{"formula": "orthorhombic CmPS", "sg": "Pnma, No. 62", "xc": "r2SCAN+rVV10", "bulk modulus [GPa]": 89}
{"formula": "tetragonal Li2OsF5", "sg": "I422, No. 97", "xc": "r²SCAN", "formation energy [eV per atom]": -2.37}
{"formula": "monoclinic Cs12S5F2", "sg": "C2/m, No. 12", "xc": "GGA-PBE", "D_calc [g/cc]": 3.44, "energy above the convex hull of competing phases [meV atom⁻¹]": 53, "energy of cohesion [eV per atom]": 2.69}
{"formula": "CsScS2", "sg": "I-42d", "xc": "derived from G0W0 with the Bethe-Salpeter equation (from r2SCAN)", "calculated absolute deviation of the optical gap from 4.4 eV [eV]": 0.31}
{"formula": "orthorhombic calcium zirconium selenide", "sg": "Pnma, No. 62", "xc": "r²SCAN", "formation energy [eV per atom]": -1.81}
{"formula": "hexagonal cesium vanadium trichloride", "sg": "P6_3/mmc, No. 194", "xc": "r²SCAN", "formation energy [eV per atom]": -2.03}
{"formula": "orthorhombic MoRe4Ni3", "sg": "Amm2, No. 38", "xc": "r²SCAN", "D_calc [g/cc]": 15.98, "energy above the convex hull of competing phases [meV atom⁻¹]": 119, "energy of cohesion [eV per atom]": 6.20, "electronic DOS g(EF) [per eV per atom]": 0.75}
{"formula": "tetragonal Ti2Ta3C3N2", "sg": "I4/mmm, No. 139", "xc": "r²SCAN", "cell volume per atom [A^3/atom]": 10.5}